{"compound": "the gas-phase reaction S(OMe)2 → S(OMe) + OMe", "method": "PBE0-D3(BJ)", "S-O distance to the leaving ligand in the reactant [Å]": 1.628, "total Wiberg-Mayer bond order to the leaving ligand": 0.91, "relaxed force constant of the bond that breaks [N/m]": 409, "Bader charge on the leaving ligand in the reactant [e]": -0.57, "electronic dissociation energy to unrelaxed fragments [kJ/mol]": 274}